[HSEsol+SOC] MgTe2Zn (I-42d), (110) biaxial strain, ε_∥ = +1%, ε_⊥ = 0: calculated smallest direct gap = 2.313 eV, energy relative to the unstrained cell = 1.922 meV/atom, mean in-plane stress, positive in tension = 0.987 GPa
[vdW-DF3-opt2] CsNa3Rb2Sb2 (R-3m): calculated smallest direct gap = 0.415 eV
[HSE12+SOC] Cd2H8PdPt (C2/m), with the lattice vectors of Ca2PdPtH8: calculated smallest direct gap = 3.087 eV
[TPSS] Tl2HgSiSe4 (I-42m), +3% biaxial strain in the (100) plane: calculated smallest direct gap = 1.144 eV
[HSE06] CdF6K2Zn (Fm-3m): calculated smallest direct gap = 5.565 eV
[GW (G₀W₀@r2SCAN)] AlGaIn2N4 (R3m): calculated smallest direct gap = 1.439 eV
[HSE06+D3(BJ)] HfS6SnZr (R3): calculated smallest direct gap = 1.862 eV, hole mass (harmonic mean over directions) = 0.616 m_e
[HSE06] BaIO6Rh (P312), shear strain of +6.75% between the [11-20] and [0001] directions: calculated smallest direct gap = 3.579 eV
[RS-DDH+SOC] MgTe5Zn4 (I-4m2): calculated smallest direct gap = 2.036 eV
[BLYP] potassium hexafluorotantalate (P4_2/mcm): calculated smallest direct gap = 6.552 eV
[PBEsol] Cs3RbCu2P2 (Pm), -3.6% biaxial strain in the (100) plane: calculated smallest direct gap = 0.874 eV
[HSE06] Si7Sn (P-4m2), (001)-plane biaxial strain: +1.2%: calculated smallest direct gap = 0.902 eV
[M06] lanthanum indate (P6_3/mmc), (0001)-plane biaxial strain: +2.4%: calculated smallest direct gap = 4.229 eV
[HISS+SOC] AlAsSeSi (P3m1), +1% axial strain in the [11-20] direction: calculated smallest direct gap = 2.711 eV
[r²SCAN] Ca2IP (R3m): calculated smallest direct gap = 2.302 eV
[SCAN] Sc3InO6 (P-3m1): calculated smallest direct gap = 3.295 eV
[HSE06] CuGa2LiSe4 (I-42m), +0.5% axial strain in the [100] direction: calculated smallest direct gap = 1.585 eV, energy relative to the unstrained cell = 0.077 meV/atom, uniaxial stress, positive in tension = 0.216 GPa
[GW (G₀W₀@r2SCAN)] KPSr (R-3m): calculated smallest direct gap = 1.661 eV
[WC] Cs2F4O2Os (C2/m): calculated smallest direct gap = 1.222 eV
[HSE06] Cu2In4PSbTe4 (C222): calculated smallest direct gap = 0.716 eV
[LDA] AgAlSSe (Pm): calculated smallest direct gap = 0.186 eV
[HSE06] AlAs4Ga6P3 (R3m): calculated smallest direct gap = 1.803 eV
[optB88-vdW] CuN2S2Sc3 (P-4m2), with the lattice vectors of CuIn3N2S2: calculated smallest direct gap = 0.878 eV
[HSE06] Al3BSb4 (R3m), at 1 gigapascals (remark: doubtful): calculated smallest direct gap = 0.232 eV